Computed values

Na2Te2O7 (Imma)
functional: r2SCAN meta-GGA
E_form: -1.4 eV per atom

HgMg4Se5 (R3m, No. 160)
functional: GW (G0W0@r2SCAN)
calculated band gap: 2.0 eV